We ran PBEsol on the (010) surface of AuAg (Pmmn) (8.1 Å film) and found that its WF is 4.65 eV. We ran LDA on FeNi(10-10) (R-3m) (3.6-Å-thick slab) and found that its WF is 4.63 eV. We ran LDA on a sheet of WMoTe4 (C2/m) (1 layer) and found that its valence band maximum below the vacuum level is 5.05 eV. When 2H-zinc selenide(10-10) (10.3-Å-thick slab) is calculated with GLLB-SC, the computed minimum direct band gap is 3.049 eV. In the lab, bulk ZnSe (wurtzite, P63mc) shows a band gap of 2.8 eV (300 K, direct). When As3Ga5P2(010) (Cm) (3.9-Å-thick slab) is calculated with PBEsol, the valence band maximum below the vacuum level is 5.35 eV. We ran PBE+D3(BJ) on a sheet of GaSe and found that its CBM depth below vacuum is 3.98 eV. When B(Si) in Ge7Si (R3) (on 1 of 4 sublattice sites) is calculated with GFN1-xTB (tight binding), the density of states within about 0.4 eV of the Fermi energy is 0.184 states/eV per atom. We ran revPBE+D3(BJ) on AsIn3PSb(100) (Imm2) (6.5-Å-thick slab) (remark: doubtful: it includes the strain energy of another functional's geometry) and found that its surface energy per unit area is 0.78 J/m2.